Computed values

Q: What does vdW-DF give for Li3Sn2Bi2 (#12)?
A: The volume is 27.1 Å³ per atom.

Task: estimate the PBE+D3 result for Ag5As (#155).
Answer: density of states at the Fermi level 0.243 states/eV per atom

Q: What does LDA give for alpha-PbO2 (+2% (100) biaxial strain, out-of-plane dimension fixed) (remark: doubtful: it relaxed to a cell whose proportions differ from the given one's by over 8%)?
A: The lowest optical phonon at the zone centre (negative if imaginary) is 57.69 cm⁻¹.

Q: What does RPBE give for CdMnTi2O6 (#146)?
A: The net magnetic moment is 0.50 μB per atom.

Task: estimate the PBE result for La2ScAlO6 (#123) (pressurized to 6 GPa).
Answer: change in volume -3.172 %

Q: What does PET-OMat-S (machine-learned potential) give for ordered In0.2Ga0.4Al0.4N (#160)?
A: The volume is 12.1 Å³ per atom.

Q: What does PBE give for CsKH4SO5 (#8)?
A: The formation energy is -1.37 eV per atom.

Task: estimate the PBE result for ferroelectric LiNbO3 (R3c) (started as R3c).
Answer: formation energy -2.59 eV per atom
In experiments on it, the formation enthalpy is -1365.2 kJ/mol (hexagonal, 298 K).

Task: estimate the PET-OMat-S (machine-learned potential) result for LiZn (#221).
Answer: formation energy -0.17 eV per atom

Task: estimate the PBE result for InAg3O2 (#166) (remark: without LO-TO splitting).
Answer: highest zone-center phonon frequency 463 cm⁻¹

Task: estimate the PET-MAD-S 1.6 (machine-learned potential) result for an isolated sheet of WSSe (in-plane ε_xx = ε_yy = -0.8%).
Answer: lowest optical phonon at the zone centre (negative if imaginary) 187.8 cm⁻¹

Task: estimate the HSE06@PBE result for an isolated sheet of Sb3GaSe4Te2 (in-plane ε_xx = ε_yy = -0.5%) (remark: doubtful).
Answer: electron affinity 4.53 eV

Task: estimate the PBE result for Mn5Sn3Ge4 (#107).
Answer: formation energy 0.05 eV per atom

Q: What does r2SCAN give for Hg2SeTe (R-3m) (at 1.5 GPa)?
A: The density of states within about 0.2 eV of the Fermi level is 0.554 states/eV per atom and the mean Fermi velocity is 6.077 10⁵ m/s.

Q: What does HSE06@PBE give for Sn2BiTaO6 (#87)?
A: The calculated smallest direct gap is 2.692 eV.

Q: What does LDA give for ordered TiSi0.5Ge0.5 (#51)?
A: The lowest optical phonon at the zone centre (negative if imaginary) is 92.74 cm⁻¹.